Calculated properties

Formula; Case; Functional; Remark; X-ray absorption cross-section σ at O K-edge peak 1 of 3 [Mb]; O K-edge XAS intensity at the top of peak 2 of 3 (as a cross section) [Mb]; O K-edge XANES intensity at the top of peak 3 of 3 (as a cross section) [Mb]
low-density amorphous InGaZnO4 (5.24 g/cm³); O atom (neighbours Ga at 1.82 Å (which has 4 O), In at 2.15 Å (6 O), In at 2.18 Å (5 O)), melt-quench model no. 4, without defects, 1 eV smearing, energy calibration from the experimental ZnO peak position; r2SCAN with a full core hole; "not checked against measurements; a learned potential made the glass"; 1.09; 0.78; 0.52